First-principles data

Within PBE, Mg2Bi (No. 225) (remark: without LO-TO splitting) is found to have a highest phonon wavenumber at q = 0 (without LO–TO splitting) of 148 cm^-1.